Computed values

- chlorine incorporated in place of oxygen in the amorphous InGaZnO4 network, Fermi level at the conduction band edge, reference states ½Cl2 and ½O2, oxygen site with original nearest neighbors Ga (1.83 Å) and In (2.11, 2.18, 2.27 Å): HSE06 (relaxed in HSE06) (remark: a learned potential made the glass; not checked against measurements; one site in one model; a lower form of another sort isn't counted) formation energy at charge +1 3.05 eV
- gas-phase dissociative ionization e⁻ + GaMeBr2 → GaBr2 + CH3⁺ + 2 e⁻: ωB97M-V//ωB97X-D3(BJ) (remark: not checked against measurements) thermochemical threshold at 0 K 12.84 eV
- wet-etch step in which HF in water breaks the Ge-O bond of the GeO2 cluster model Ge(OH)3-OGeH3, 3 additional explicit water molecules, 1 M etchant, associative mechanism: ωB97M-V/C-PCM//B3LYP-D4 (remark: this method missed its lab check; the change with temperature is unreliable) log10 k (Eyring, per bond, k in s⁻¹, 80 °C, 1 M etchant) 3.8
- amorphous In-Ga-Zn oxide (In:Ga:Zn = 1:3:2), Zn atom (neighbours O at 1.91, 1.95 and 2.10 Å; H at 1.61 Å; nearest metal Ga at 2.99 Å; 1.61 Å from the defect) at interstitial H (charge -1; as H on metal; nearest metals Zn at 1.6 Å, In at 2.1 Å, Ga at 2.4 Å, Ga at 3.1 Å and Ga at 3.2 Å): r2SCAN meta-GGA (remark: not checked against measurements; a learned potential made the glass; usually not the lowest form at this charge; includes a lasting rearrangement of the glass; without the cell's charged background, about 0.2 eV higher per unit of positive charge; with the core hole its sign may differ) initial-state Zn 1s core-level shift (CLS) from the mean Zn binding energy in the defect-free film 0.62 eV, Zn 1s binding energy shift in the initial-state approximation, relative to the same atom without the defect 0.33 eV
- Pca2₁ Hf0.5Zr0.5O2 with 6.25% Ce on the cation sites, uniform switching with polar-spacer interchange, (111) film, ε_biax = 0%, one quasirandom Hf15Zr15Ce2O64 cell: r²SCAN+rVV10 (remark: this method missed its lab check; real films switch at far lower fields) intrinsic coercive field from the maximum slope of the switching path, forward 12.4 MV/cm, E_c (intrinsic, max. path slope, backward) 12.3 MV/cm
- a-SiO2 (4.1 OH/nm²), reaction [C4H9O3P]H* + Hf(OtBu)4 → [C4H9O3P]Hf(OtBu)3* + tBuOH (Hf(OtBu)4 = tetrakis(tert-butoxo)hafnium) at a full inhibitor layer of butylphosphonic acid (bound by BuPO3H2 + OH* → PC4H10O3* + H2O; 3.4 per nm²), less one molecule per cell,, 1.45 nm² supercell, gas pressure 10 Pa: transition-state theory on optB88-vdW//r²SCAN+rVV10 (remark: not checked against measurements; a chelated product may be lower; an upper limit; one patch of a glass that a learned potential made; the slab has a lower form; with estimated vibrations) Arrhenius desorption energy E_des of the gaseous product, T = 250 °C 0.81 eV, base-10 logarithm of the product desorption rate constant in s⁻¹ at 250 °C 9.7
- H_i in the interfacial region of Si3N4 on Si(001), 2.1 Å into the Si from interface 1, bonded to 1 Si at charge +1, bonded to 1 Si at charge -1: HISS (remark: one site in one model; its depth differs with its charge; the same calculation in HSE06 missed its lab check) thermodynamic charge-state transition energy (+1/0) from the top of the silicon valence band 0.75 eV
- isolated neutral O–Na atom pair, pair energy minus the sum of the isolated-atom energies, lowest state found: scalar-relativistic MP2 (remark: not checked against measurements) E_int at R = 0.07 Å 11404.7 eV, E_int at R = 0.1 Å 6769.0 eV, E_int at R = 0.125 Å 4747.0 eV, E_int at R = 0.15 Å 3497.7 eV, E_int at R = 0.2 Å 2115.7 eV, E_int at R = 0.25 Å 1389.3 eV
- SiF4 on Si-terminated C54-TiSi2(111): rev-vdW-DF2 d_F–Si of the adsorbed species 1.57 Å
- bcc niobium, interstitial O (O_i) diffusion, path: the lowest for long-range travel: RPBE (remark: an unconfirmed saddle; the same calculation in PBEsol missed its lab check) minimum eigenvalue of ΔP_ij = P_ij(saddle) − ⟨P_ij(ground state)⟩, averaged over orientations, P being the elastic dipole tensor (positive for expansion) 1.1 eV, middle eigenvalue of ΔP = P_saddle − ⟨P_ground state⟩, with ⟨ ⟩ the average over orientations (positive for lattice expansion) 4.4 eV, maximum eigenvalue of the elastic dipole difference P_saddle − ⟨P_gs⟩, with ⟨ ⟩ the average over orientations (positive = expansive) 4.4 eV
- RuO2 on O-precovered Ru(0001) (9.8 O/nm²), in-plane cell area 1.02 nm²: rev-vdW-DF2 d_min(Ru_ads-Ru_surf) 2.52 Å, minimum adsorbate–surface O–Ru distance 2.00 Å, longest Ru-O bond length in the adsorbate 1.81 Å
- Ti(N(CH3)2)3Cp adsorbed on Al-terminated Al3Ti(110): detailed balance with unit sticking on rev-vdW-DF2 (remark: this method missed its lab check on binding energies) lg(k_des/s⁻¹) at T = 200 °C 9.5, lg(k_des/s⁻¹) at T = 300 °C 11.3, lg(k_des/s⁻¹) at T = 400 °C 12.6